compound	space group	functional	average electron effective mass [m_e]
thallium carbodiimide (Tl2CN2)	P-1	r2SCAN+rVV10	0.71
FrCuCoS2	I-4m2	r2SCAN meta-GGA	1.10
stannous pyrophosphate (Sn2P2O7)	C2/c	r2SCAN+rVV10	2.40
FrLi2I3	P-4m2	r2SCAN+rVV10	0.33
lithium tantalate (LiTaO3)	C2/m	r2SCAN meta-GGA	2.70
YMnF5	C2/c	r2SCAN+U	0.65
Fr3(B12H12)Br	R-3m	r2SCAN meta-GGA	0.40
C5H9NO3S	P-1	r2SCAN+rVV10	5.00
C13H11N3O	P-1	r2SCAN+rVV10	4.60
C14H26N4O8S	P1	r2SCAN+rVV10	9.40
C3H8MnN2O6	Pna21	r2SCAN+U+rVV10	6.90
K3Nd2ErO6	C2/m	r2SCAN meta-GGA	0.72
Cs3Ac2NpTe6	C2/m	r2SCAN+rVV10	0.54
Ba4TiN4	P-1	r2SCAN meta-GGA	0.91
SrPb2CrF8	P-1	r2SCAN+U	0.84
C3H8N2O6Zn	P212121	r2SCAN+rVV10	6.00